Crystal	Symmetry	System	Theory	Remark	Energy of formation [eV]
ordered In$_{0.2}$Ga$_{0.4}$Al$_{0.4}$N	Imm2, No. 44	point defect In$_{Ga}^{0}$, vs. pure elements, 30 atoms/cell	GGA-PBEsol	-	1.47
PtHfSr$_2$O$_6$	C2/m, No. 12	point defect O$_{i}^{0}$, vs. pure elements, 30 atoms/cell	SevenNet-0 (machine-learned potential)	-	1.27
GaTl$_2$LiF$_6$	P-3m1, No. 164	point defect Ga$_{Tl}^{0}$, vs. pure elements, 30 atoms/cell	DFT-LDA	doubtful: it includes the strain energy of another functional's geometry	0.48
GaTi$_3$Zr$_3$Sb$_2$	P-62m, No. 189	point defect Sb$_{i}^{0}$, vs. pure elements, 27 atoms/cell	r²SCAN	-	3.43
Ga$_5$Ba$_6$O	R-3c, No. 167	point defect V$_{Ga}^{0}$ (4-fold site), vs. pure elements, 24 atoms/cell	HSE	doubtful: it includes the strain energy of another functional's geometry	1.87
BiLa$_4$Te$_7$	P-4m2, No. 115	point defect V$_{Te}^{0}$ (site 1 of 5), vs. pure elements, 24 atoms/cell	PET-OMAD-S (machine-learned potential)	-	1.72
Mn$_2$ZrLiSe$_6$	P-3m1, No. 164	point defect Se$_{Mn}^{0}$, vs. pure elements, 30 atoms/cell	rVV10	-	1.80
BiK$_3$O$_4$	P-1, No. 2	point defect V$_{O}^{0}$ (site 1 of 4), vs. pure elements, 32 atoms/cell	GGA-PBEsol	-	1.48